With r2SCAN meta-GGA, we obtain for the (150) facet of Mo₃N₂ (#71) a surface energy of 1.9 J/m2. With r2SCAN+rVV10, we obtain for the (011) facet of Rb₃NbTe₂Se₂ (#42) a surface energy of 0.3 J/m2. Calculations on the (101) facet of Sc₃Se (#62) with r2SCAN meta-GGA yield a surface energy of 1.2 J/m2. With r2SCAN+rVV10, we obtain for the (100) facet of thallium gallium telluride (TlGaTe₂) (#140) a surface energy of 0.3 J/m2. Calculations on the (100) facet of La₃Ni₆Ga₂ (#229) (no spin) with r2SCAN meta-GGA yield a surface energy of 1.1 J/m2. With r2SCAN meta-GGA, we obtain for the (001) surface of Cu2As2O7 (C2/c) a surface energy of 0.6 J/m2. With r2SCAN+rVV10, we obtain for the (101) facet of Ca₂AgInTe₄ (#121) a surface energy of 0.4 J/m2. Calculations on the (21-30) facet of WC-type chromium monocarbide (no spin) with r2SCAN meta-GGA yield a surface energy of 3.5 J/m2.